Crystal & Symmetry & System & Theory & Remark & Result \\
\hline
NbAs & I41md & free-standing 0.69 nm thick (100) film, 4 atomic layers, 300 K, current along [010], by projection on atomic spheres & r²SCAN & a slightly lower magnetic state may exist & share of the ballistic conductance (layer 1 from the top, Nb/As) 30.0 %; share of the ballistic conductance (layer 2 from the top, Nb/As) 19.9 %; share of the ballistic conductance (layer 3 from the top, Nb/As) 20.0 %; share of the ballistic conductance (layer 4 from the top, Nb/As) 30.1 % \\
copper dialuminide & No. 140 & suspended (100)-oriented film, 0.8 nm in thickness,, 8-layer slab, Al-terminated on both sides, outermost Al–Al interlayer spacing 1.09 Å before relaxation, ordered F adlayer on the top surface at 3.5 atoms/nm², transport along [001] at 300 K, projected onto atomic spheres & r²SCAN & - & share of the ballistic conductance (layer 6 from the top, Cu) 21.6 %; share of the ballistic conductance (layer 7 from the top, Al) 9.8 %; share of the ballistic conductance (layer 8 from the top, Al) 8.5 % \\
cobalt aluminide & No. 221 & suspended (110)-oriented film, 0.8 nm in thickness,, thickness: 4 atomic layers, top-side adsorbate: ordered O at 8.9 atoms/nm², temperature: 300 K, transport direction: [001], partitioning: atomic-sphere projection & GGA-PBEsol & - & share of the ballistic conductance (on the adsorbed O) 4.5 %; share of the ballistic conductance (layer 1 from the top, Al/Co) 31.8 %; share of the ballistic conductance (layer 2 from the top, Al/Co) 23.2 %; share of the ballistic conductance (layer 3 from the top, Al/Co) 15.3 %; share of the ballistic conductance (layer 4 from the top, Al/Co) 25.2 % \\
Ni2Si & Pnma & free-standing 0.7 nm thick (001) film, 12 atomic layers, both faces Ni-terminated and cut 0.64 Å above the next Si layer, 300 K, current along [010], by projection on atomic spheres & r²SCAN & - & share of the ballistic conductance (layer 1 from the top, Ni) 12.6 %; share of the ballistic conductance (layer 2 from the top, Si) 1.9 %; share of the ballistic conductance (layer 3 from the top, Ni) 12.3 %; share of the ballistic conductance (layer 4 from the top, Ni) 10.5 %; share of the ballistic conductance (layer 5 from the top, Si) 1.9 %; share of the ballistic conductance (layer 6 from the top, Ni) 10.8 % \\
Pt & Fm-3m & free-standing 0.69 nm thick (110) film, 5 atomic layers, 300 K, current along [1-10], by projection on atomic spheres & GGA-PBEsol & - & share of the ballistic conductance (layer 1 from the top) 20.6 %; share of the ballistic conductance (layer 2 from the top) 20.6 %; share of the ballistic conductance (layer 3 from the top) 17.6 % \\
tungsten & No. 229 & suspended (110)-oriented film, 0.67 nm in thickness,, thickness: 3 atomic layers, top-side adsorbate: ordered O at 7 atoms/nm², temperature: 300 K, transport direction: [1-1-1], partitioning: atomic-sphere projection & r²SCAN & - & share of the ballistic conductance (on the adsorbed O) 2.8 %; share of the ballistic conductance (layer 1 from the top) 33.2 %; share of the ballistic conductance (layer 2 from the top) 19.3 %; share of the ballistic conductance (layer 3 from the top) 44.7 % \\
NiSi2 & Fm-3m & free-standing 0.62 nm thick (111) film, 6 atomic layers, both faces Si-terminated and cut 0.78 Å above the next Ni layer, with 8 H atoms/nm² adsorbed in an ordered layer on the top face, 300 K, current along [10-1], by projection on atomic spheres & r²SCAN & magnetic here, unlike the bulk, perhaps spuriously & share of the ballistic conductance (on the adsorbed H) 1.6 %; share of the ballistic conductance (layer 1 from the top, Si) 8.4 %; share of the ballistic conductance (layer 2 from the top, Ni) 27.8 %; share of the ballistic conductance (layer 3 from the top, Si) 5.5 %; share of the ballistic conductance (layer 4 from the top, Si) 8.7 %; share of the ballistic conductance (layer 5 from the top, Ni) 34.9 % \\
cobalt disilicide & No. 225 & suspended (111)-oriented film, 4.91 nm in thickness,, 48-atomic-layer slab, Si-terminated on both sides, unrelaxed spacing of 0.77 Å to the subsurface Co layer, T = 300 K, transport along [10-1], projected onto atomic spheres & r²SCAN & - & share of the ballistic conductance (layer 13 from the top, Si) 0.6 %; share of the ballistic conductance (layer 14 from the top, Co) 4.5 %; share of the ballistic conductance (layer 15 from the top, Si) 0.6 %; share of the ballistic conductance (layer 16 from the top, Si) 0.6 %; share of the ballistic conductance (layer 17 from the top, Co) 4.7 %; share of the ballistic conductance (layer 18 from the top, Si) 0.6 % \\
Ru & P63/mmc & free-standing 1.17 nm thick (10-10) film, 10 atomic layers, both faces Ru-terminated and cut 0.78 Å above the next layer, with 8.7 O atoms/nm² adsorbed in an ordered layer on the top face, 300 K, current along [1-210], by projection on atomic spheres & r²SCAN & magnetic here, unlike the bulk, perhaps spuriously; functionals differ widely on its moments & share of the ballistic conductance (on the adsorbed O) 2.1 %; share of the ballistic conductance (layer 1 from the top) 12.8 %; share of the ballistic conductance (layer 2 from the top) 10.1 %; share of the ballistic conductance (layer 3 from the top) 10.9 %; share of the ballistic conductance (layer 4 from the top) 8.6 %; share of the ballistic conductance (layer 5 from the top) 8.1 % \\
molybdenum & No. 229 & suspended (111)-oriented film, 0.73 nm in thickness,, thickness: 8 atomic layers, top-side adsorbate: ordered Cl at 5.8 atoms/nm², temperature: 300 K, transport direction: [10-1], partitioning: atomic-sphere projection & r²SCAN & - & share of the ballistic conductance (on the adsorbed Cl) 0.4 %; share of the ballistic conductance (layer 1 from the top) 12.9 %; share of the ballistic conductance (layer 2 from the top) 5.9 %; share of the ballistic conductance (layer 3 from the top) 13.2 %; share of the ballistic conductance (layer 4 from the top) 5.1 %; share of the ballistic conductance (layer 5 from the top) 10.2 % \\
cobalt monosilicide & No. 198 & suspended (100)-oriented film, 2.41 nm in thickness,, slab of 44 atomic layers ending in Co/Si on each side, both truncated 0.87 Å above the next Co/Si plane, 300 K, current flow along the in-plane <100> axis of higher conductance, resolved by atomic-sphere projection & r²SCAN & magnetic here, unlike the bulk, perhaps spuriously; functionals differ widely on its moments & share of the ballistic conductance (layer 25 from the top, Co) 1.7 %; share of the ballistic conductance (layer 26 from the top, Si) 0.1 %; share of the ballistic conductance (layer 27 from the top, Si) 0.1 %; share of the ballistic conductance (layer 28 from the top, Co) 2.3 %; share of the ballistic conductance (layer 29 from the top, Co) 2.3 %; share of the ballistic conductance (layer 30 from the top, Si) 0.1 % \\
Al & Fm-3m & free-standing 5.07 nm thick (111) film, 22 atomic layers, 300 K, current along [10-1], by projection on atomic spheres & r²SCAN & - & share of the ballistic conductance (layer 7 from the top) 4.3 %; share of the ballistic conductance (layer 8 from the top) 4.4 %; share of the ballistic conductance (layer 9 from the top) 4.4 %; share of the ballistic conductance (layer 10 from the top) 4.4 %; share of the ballistic conductance (layer 11 from the top) 4.5 % \\
ruthenium aluminide & No. 221 & suspended (110)-oriented film, 0.63 nm in thickness,, thickness: 3 atomic layers, top-side adsorbate: ordered Cl at 7.9 atoms/nm², temperature: 300 K, transport direction: [001], partitioning: atomic-sphere projection & r²SCAN & magnetic here, unlike the bulk, perhaps spuriously; functionals differ widely on its moments; the adsorbed atoms are so close that they probably repel and overlap & share of the ballistic conductance (on the adsorbed Cl) 1.6 %; share of the ballistic conductance (layer 1 from the top, Al/Ru) 29.3 %; share of the ballistic conductance (layer 2 from the top, Al/Ru) 31.9 %; share of the ballistic conductance (layer 3 from the top, Al/Ru) 37.2 % \\
osmium & No. 194 & suspended (10-10)-oriented film, 3.09 nm in thickness,, 26 atomic planes, top and bottom Os-terminated, each 0.79 Å from the next plane inward as cut, 300 K, [1-210] transport direction, from projections on atom-centered spheres & r²SCAN & magnetic here, unlike the bulk, perhaps spuriously; functionals differ widely on its moments & share of the ballistic conductance (layer 1 from the top) 6.1 %; share of the ballistic conductance (layer 2 from the top) 4.8 %; share of the ballistic conductance (layer 3 from the top) 4.5 %; share of the ballistic conductance (layer 4 from the top) 3.7 %; share of the ballistic conductance (layer 5 from the top) 3.4 %; share of the ballistic conductance (layer 6 from the top) 4.0 % \\
molybdenum phosphide & No. 187 & suspended (10-10)-oriented film, 1.12 nm in thickness,, 8 atomic layers thick, different top and bottom surfaces, ordered adsorption of H (9.7 atoms/nm²) on the P-terminated top only, conduction along [0001] at 300 K, resolved by projecting onto atom-centered spheres & r²SCAN & - & share of the ballistic conductance (on the adsorbed H) 0.2 %; share of the ballistic conductance (layer 1 from the top, P) 1.1 %; share of the ballistic conductance (layer 2 from the top, Mo) 33.4 %; share of the ballistic conductance (layer 3 from the top, P) 2.1 %; share of the ballistic conductance (layer 4 from the top, Mo) 17.4 %; share of the ballistic conductance (layer 5 from the top, P) 1.0 % \\
copper & No. 225 & suspended (100)-oriented film, 1.43 nm in thickness,, 8 monolayers, 300 K, transport along [011], projected onto atomic spheres & r²SCAN & - & share of the ballistic conductance (layer 1 from the top) 11.8 %; share of the ballistic conductance (layer 2 from the top) 12.4 %; share of the ballistic conductance (layer 3 from the top) 12.7 %; share of the ballistic conductance (layer 4 from the top) 13.1 % \\
rhodium aluminide & No. 221 & suspended (110)-oriented film, 1.47 nm in thickness,, 7 monolayers, 300 K, transport along [001], projected onto atomic spheres & r²SCAN & - & share of the ballistic conductance (layer 1 from the top, Al/Rh) 21.8 %; share of the ballistic conductance (layer 2 from the top, Al/Rh) 13.6 %; share of the ballistic conductance (layer 3 from the top, Al/Rh) 10.0 %; share of the ballistic conductance (layer 4 from the top, Al/Rh) 9.3 % \\
nickel monosilicide & No. 62 & free-standing wire, 1.5 nm across and running along [100],, 76 atoms/cell, cell formula Ni$_{38}$Si$_{38}$, 300 K, I ∥ wire axis, site-projected within atomic spheres & r²SCAN & the k-mesh may miscount a channel & share of the ballistic conductance (on the undercoordinated atoms) 50.0 % \\
Au & Fm-3m & free-standing 1.32 nm diameter [100] nanowire, 32 atoms per repeat, 300 K, current along the wire, by projection on atomic spheres & r²SCAN & - & share of the ballistic conductance (on the undercoordinated atoms) 64.0 % \\
tantalum nitride & No. 187 & suspended (0001)-oriented film, 2.16 nm in thickness,, 15 atomic layers, Ta-terminated on both sides, T = 300 K, transport along [11-20], projected onto atomic spheres & r²SCAN & magnetic here, unlike the bulk, perhaps spuriously; functionals differ widely on its moments; another spin state competes & share of the ballistic conductance (layer 7 from the top, Ta) 1.8 %; share of the ballistic conductance (layer 8 from the top, N) 0.1 % \\
nickel monoaluminide & No. 221 & suspended (110)-oriented film, 4.05 nm in thickness,, 20 monolayers, 300 K, transport along [001], projected onto atomic spheres & r²SCAN & - & share of the ballistic conductance (layer 1 from the top, Al/Ni) 6.1 %; share of the ballistic conductance (layer 2 from the top, Al/Ni) 5.1 %; share of the ballistic conductance (layer 3 from the top, Al/Ni) 5.2 %; share of the ballistic conductance (layer 4 from the top, Al/Ni) 4.8 %; share of the ballistic conductance (layer 5 from the top, Al/Ni) 4.6 %; share of the ballistic conductance (layer 6 from the top, Al/Ni) 4.8 % \\
titanium disilicide & No. 70 & suspended (001)-oriented film, 1.07 nm in thickness,, cell with a < b < c, thickness: 5 atomic layers, top-face N coverage: 5.1 at./nm² (ordered adlayer), 300 K, transport direction: [1-10], site-projected in atomic spheres & r²SCAN & - & share of the ballistic conductance (on the adsorbed N) 1.1 %; share of the ballistic conductance (layer 1 from the top, Ti/Si) 27.7 %; share of the ballistic conductance (layer 2 from the top, Ti/Si) 18.7 %; share of the ballistic conductance (layer 3 from the top, Ti/Si) 16.3 %; share of the ballistic conductance (layer 4 from the top, Ti/Si) 13.5 %; share of the ballistic conductance (layer 5 from the top, Ti/Si) 22.6 % \\
iridium & No. 225 & suspended (110)-oriented film, 1.09 nm in thickness,, thickness: 8 atomic layers, top-side adsorbate: ordered O at 9.5 atoms/nm², temperature: 300 K, transport direction: [1-10], partitioning: atomic-sphere projection & r²SCAN & - & share of the ballistic conductance (on the adsorbed O) 2.7 %; share of the ballistic conductance (layer 1 from the top) 14.0 %; share of the ballistic conductance (layer 2 from the top) 14.6 %; share of the ballistic conductance (layer 3 from the top) 9.7 %; share of the ballistic conductance (layer 4 from the top) 10.0 %; share of the ballistic conductance (layer 5 from the top) 10.8 % \\
MoSi2 & I4/mmm & free-standing 0.95 nm diameter [110] nanowire, 24 atoms per repeat, as Mo8Si16, 300 K, current along the wire, by projection on atomic spheres & r²SCAN & partly reconstructed from the ideal cut; magnetic here, unlike the bulk, perhaps spuriously; functionals differ widely on its moments; another spin state competes; the k-mesh may miscount a channel & share of the ballistic conductance (on the undercoordinated atoms) 81.0 % \\